DFT results

Task: estimate the optB88-vdW//rev-vdW-DF2 result for the reaction 5 MoOCl4(g) + 26 SiH2I2(g) → Mo5Si3(s) + 5 SiCl4(g) + 13 SiI4(g) + 5 SiO(g) + 26 H2(g) (remark: this method missed its lab check, putting depositions too far uphill).
Answer: electronic reaction energy -7.46 eV, reaction free energy with each gas at 1 bar (200 °C) -15.75 eV, reaction free energy with each gas at 1 bar (300 °C) -17.27 eV and reaction free energy with each gas at 1 bar (400 °C) -18.83 eV

Task: estimate the r²SCAN+rVV10//rev-vdW-DF2 result for the reaction WH2Cp2(g) + 13 O2(g) → W(s) + 10 CO2(g) + 6 H2O(g) (remark: this method missed its lab check, putting depositions too far uphill).
Answer: electronic reaction energy -54.95 eV, reaction free energy with each gas at 1 bar (200 °C) -55.59 eV, reaction free energy with each gas at 1 bar (300 °C) -55.83 eV and reaction free energy with each gas at 1 bar (400 °C) -56.08 eV

Q: What does optB88-vdW//rev-vdW-DF2 give for the reaction 3 HfN(s) + NH3(g) → Hf3N4(s) + 3/2 H2(g) (remark: not checked against measurements)?
A: The electronic reaction energy is -0.27 eV, the reaction free energy with each gas at 1 bar (200 °C) is -0.65 eV, the reaction free energy with each gas at 1 bar (300 °C) is -0.67 eV and the reaction free energy with each gas at 1 bar (400 °C) is -0.69 eV.

Q: What does r²SCAN+rVV10//rev-vdW-DF2 give for the reaction ScCp3(g) + 9/2 SiH2I2(g) → ScSi(s) + 7/2 SiI2(g) + 15/2 C2H2(g) + 9/2 H2(g) + 2 I(g) (remark: this method missed its lab check, putting depositions too far uphill)?
A: The electronic reaction energy is 27.36 eV, the reaction free energy with each gas at 1 bar (200 °C) is 17.90 eV, the reaction free energy with each gas at 1 bar (300 °C) is 16.14 eV and the reaction free energy with each gas at 1 bar (400 °C) is 14.35 eV.

Task: estimate the RPBE//rev-vdW-DF2 result for the reaction NiCp(NO)(g) + 2 SiH3N(CH3)2(g) → NiSi2(s) + 3/5 CpH(g) + C2H2(g) + 3 HCN(g) + CO(g) + 36/5 H2(g) (remark: this method missed its lab check, putting depositions too far uphill).
Answer: electronic reaction energy 5.94 eV, reaction free energy with each gas at 1 bar (200 °C) -1.62 eV, reaction free energy with each gas at 1 bar (300 °C) -2.91 eV and reaction free energy with each gas at 1 bar (400 °C) -4.22 eV

Q: What does optB88-vdW//rev-vdW-DF2 give for the reaction 1/2 [RuCl2(CO)3]2(g) + H2O(g) → Ru(s) + CO2(g) + 2 CO(g) + 2 HCl(g) (remark: this method missed its lab check, putting depositions too far uphill)?
A: The electronic reaction energy is 2.51 eV, the reaction free energy with each gas at 1 bar (200 °C) is -0.10 eV, the reaction free energy with each gas at 1 bar (300 °C) is -0.58 eV and the reaction free energy with each gas at 1 bar (400 °C) is -1.05 eV.

Task: estimate the RPBE//rev-vdW-DF2 result for the reaction Pt(MeCp)(CH3)3(g) + 9 HCOOH(g) → Pt(s) + 18 CO(g) + 17 H2(g) (remark: this method missed its lab check, putting depositions too far uphill).
Answer: electronic reaction energy 18.97 eV, reaction free energy with each gas at 1 bar (200 °C) -1.36 eV, reaction free energy with each gas at 1 bar (300 °C) -4.71 eV and reaction free energy with each gas at 1 bar (400 °C) -8.09 eV

Task: estimate the RPBE//rev-vdW-DF2 result for the growth of solid TiSi2 from vapor-phase reactants (8 Ti(CH3)Cl3 + 2 SiH4 → TiSi2 + 3 TiCl4↑ + 4 TiCl3↑ + 8 CH4↑) (remark: this method missed its lab check, putting depositions too far uphill).
Answer: electronic reaction energy -4.32 eV, reaction free energy with each gas at 1 bar (200 °C) -6.17 eV, reaction free energy with each gas at 1 bar (300 °C) -6.67 eV and reaction free energy with each gas at 1 bar (400 °C) -7.15 eV

Q: What does rev-vdW-DF2 give for the net reaction MoF6(g) + 2SiCl4(g) + 7H2(g) = MoSi2(s) + 8HCl(g) + 6HF(g) (remark: this method missed its lab check, putting depositions too far uphill)?
A: The electronic reaction energy is 5.94 eV, the reaction free energy with each gas at 1 bar (200 °C) is 3.20 eV, the reaction free energy with each gas at 1 bar (300 °C) is 2.55 eV and the reaction free energy with each gas at 1 bar (400 °C) is 1.91 eV.

Q: What does optB88-vdW//rev-vdW-DF2 give for the reaction Ti(N(CH3)2)3Cp(g) + SiCl4(g) → TiSi(s) + 4 C2H4(g) + 3 HCN(g) + 4 HCl(g) (remark: this method missed its lab check, putting depositions too far uphill)?
A: The electronic reaction energy is 11.18 eV, the reaction free energy with each gas at 1 bar (200 °C) is 3.66 eV, the reaction free energy with each gas at 1 bar (300 °C) is 2.28 eV and the reaction free energy with each gas at 1 bar (400 °C) is 0.91 eV.

Q: What does optB88-vdW//rev-vdW-DF2 give for the reaction 5 TiCpCl3(g) + 31/4 Si3H8(g) → Ti5Si3(s) + 5 cyclo[CH(SiH3)CHCHCHCH](g) + 15/2 SiCl2(g) + 8 H2(g) + 31/4 SiH4(g) (remark: this method missed its lab check, putting depositions too far uphill)?
A: The electronic reaction energy is 15.64 eV, the reaction free energy with each gas at 1 bar (200 °C) is 5.95 eV, the reaction free energy with each gas at 1 bar (300 °C) is 4.16 eV and the reaction free energy with each gas at 1 bar (400 °C) is 2.40 eV.

Task: estimate the r²SCAN+rVV10//rev-vdW-DF2 result for the reaction of Ir(CH2CHCH2)(CO)3(g) with 6 H2O(g) to give Ir(s), 3 CO2(g), 3 CO(g) and 17/2 H2(g) (remark: this method missed its lab check, putting depositions too far uphill).
Answer: electronic reaction energy 5.29 eV, reaction free energy with each gas at 1 bar (200 °C) -0.46 eV, reaction free energy with each gas at 1 bar (300 °C) -1.31 eV and reaction free energy with each gas at 1 bar (400 °C) -2.19 eV

Q: What does rev-vdW-DF2 give for the reaction Cu(hfac)(vtms)(g) + 2 Al(C2H5)3(g) → CuAl(s) + Al(C2H5)2(hfac)(g) + vtms(g) + 2 C2H4(g) + 2 C2H6(g) (hfac: hexafluoroacetylacetonate, vtms: vinyltrimethylsilane, SiC5H12) (remark: this method missed its lab check, putting depositions too far uphill)?
A: The electronic reaction energy is -2.18 eV, the reaction free energy with each gas at 1 bar (200 °C) is -4.04 eV, the reaction free energy with each gas at 1 bar (300 °C) is -4.41 eV and the reaction free energy with each gas at 1 bar (400 °C) is -4.76 eV.

Q: What does r²SCAN+rVV10//rev-vdW-DF2 give for the reaction 5 ZrCp2Cl2(g) + Si2Cl6(g) → ZrSi2(s) + 4 ZrCl4(g) + 25 C2H2(g) (remark: this method missed its lab check, putting depositions too far uphill)?
A: The electronic reaction energy is 63.86 eV, the reaction free energy with each gas at 1 bar (200 °C) is 42.31 eV, the reaction free energy with each gas at 1 bar (300 °C) is 38.35 eV and the reaction free energy with each gas at 1 bar (400 °C) is 34.36 eV.

Q: What does optB88-vdW//rev-vdW-DF2 give for the reaction 2 CoCp(CO)2(g) + 1/2 Si2Cl6(g) + 5/2 H2(g) → Co2Si(s) + 2 CpH(g) + 4 CO(g) + 3 HCl(g) (remark: this method missed its lab check, putting depositions too far uphill)?
A: The electronic reaction energy is 4.50 eV, the reaction free energy with each gas at 1 bar (200 °C) is 1.48 eV, the reaction free energy with each gas at 1 bar (300 °C) is 0.88 eV and the reaction free energy with each gas at 1 bar (400 °C) is 0.29 eV.

Task: estimate the optB88-vdW//rev-vdW-DF2 result for the reaction MoCp(CO)2(NO)(g) + 11/16 CH3CH2OH(g) → Mo(s) + 7/8 CpH(g) + 1/8 CH2CHCCH(g) + 11/16 CH3CHO(g) + 3/2 CO2(g) + 5/8 HCN(g) + 3/16 N2(g) (remark: this method missed its lab check, putting depositions too far uphill).
Answer: electronic reaction energy 0.27 eV, reaction free energy with each gas at 1 bar (200 °C) -1.43 eV, reaction free energy with each gas at 1 bar (300 °C) -1.75 eV and reaction free energy with each gas at 1 bar (400 °C) -2.07 eV

Task: estimate the optB88-vdW//rev-vdW-DF2 result for the reaction 3 HfCl4(g) + 9/2 N2H4(g) → Hf3N4(s) + 3/2 N2(g) + 12 HCl(g) + 2 NH3(g) (remark: this method missed its lab check, putting depositions too far uphill).
Answer: electronic reaction energy 2.20 eV, reaction free energy with each gas at 1 bar (200 °C) -3.83 eV, reaction free energy with each gas at 1 bar (300 °C) -4.78 eV and reaction free energy with each gas at 1 bar (400 °C) -5.74 eV

Task: estimate the rev-vdW-DF2 result for the reaction CoCp2(g) + 20 N2O(g) → Co(s) + 10 CO2(g) + 5 H2(g) + 20 N2(g) (remark: this method missed its lab check, putting depositions too far uphill).
Answer: electronic reaction energy -46.58 eV, reaction free energy with each gas at 1 bar (200 °C) -57.59 eV, reaction free energy with each gas at 1 bar (300 °C) -59.54 eV and reaction free energy with each gas at 1 bar (400 °C) -61.54 eV

Q: What does r²SCAN+rVV10//rev-vdW-DF2 give for the reaction 7 [Al(CH3)2Cl]2(g) + ZrF4(g) → ZrAl3(s) + 7 Al(CH3)Cl2(g) + 4 AlF(g) + 21 CH3(g) (remark: this method missed its lab check, putting depositions too far uphill)?
A: The electronic reaction energy is 51.63 eV, the reaction free energy with each gas at 1 bar (200 °C) is 32.19 eV, the reaction free energy with each gas at 1 bar (300 °C) is 28.65 eV and the reaction free energy with each gas at 1 bar (400 °C) is 25.17 eV.

Task: estimate the RPBE//rev-vdW-DF2 result for the reaction 2 NiCp(NO)(g) + 3 Al(CH3)3(g) + 21/2 H2(g) → Ni2Al3(s) + 2 CpH(g) + 9 CH4(g) + 2 NH3(g) + 2 H2O(g) (remark: this method missed its lab check, putting depositions too far uphill).
Answer: electronic reaction energy -15.49 eV, reaction free energy with each gas at 1 bar (200 °C) -12.89 eV, reaction free energy with each gas at 1 bar (300 °C) -12.72 eV and reaction free energy with each gas at 1 bar (400 °C) -12.51 eV

Q: What does r²SCAN+rVV10//rev-vdW-DF2 give for the reaction Co(iPr-dad)2(g) + Si2H6(g) → CoSi2(s) + 4 CH3CCH(g) + 4 HCN(g) + 9 H2(g) (iPr-dad: 1,4-diisopropyl-1,4-diazabutadiene) (remark: this method missed its lab check, putting depositions too far uphill)?
A: The electronic reaction energy is 15.97 eV, the reaction free energy with each gas at 1 bar (200 °C) is 3.46 eV, the reaction free energy with each gas at 1 bar (300 °C) is 1.29 eV and the reaction free energy with each gas at 1 bar (400 °C) is -0.89 eV.

Q: What does RPBE//rev-vdW-DF2 give for the reaction Rh(CH2CHCHCH2)Cp(g) + 47/6 O3(g) → Rh(s) + 9 CO2(g) + 11/2 H2O(g) (remark: this method missed its lab check, putting depositions too far uphill)?
A: The electronic reaction energy is -60.68 eV, the reaction free energy with each gas at 1 bar (200 °C) is -63.99 eV, the reaction free energy with each gas at 1 bar (300 °C) is -64.77 eV and the reaction free energy with each gas at 1 bar (400 °C) is -65.53 eV.

Task: estimate the rev-vdW-DF2 result for the reaction Al(CH3CH(CH2)CH3)3(g) + Ru(CO)5(g) → RuAl(s) + 3 CH3C(CH2)CH3(g) + 5 CO(g) + 3/2 H2(g) (remark: this method missed its lab check, putting depositions too far uphill).
Answer: electronic reaction energy 4.24 eV, reaction free energy with each gas at 1 bar (200 °C) -1.55 eV, reaction free energy with each gas at 1 bar (300 °C) -2.61 eV and reaction free energy with each gas at 1 bar (400 °C) -3.66 eV

Task: estimate the r²SCAN+rVV10//rev-vdW-DF2 result for the reaction 3/7 Mo5Si3(s) + SiH3CH3(g) → 8/7 MoSi2(s) + MoC(s) + 3 H2(g) (remark: not checked against measurements).
Answer: electronic reaction energy 0.06 eV, reaction free energy with each gas at 1 bar (200 °C) -1.12 eV, reaction free energy with each gas at 1 bar (300 °C) -1.30 eV and reaction free energy with each gas at 1 bar (400 °C) -1.48 eV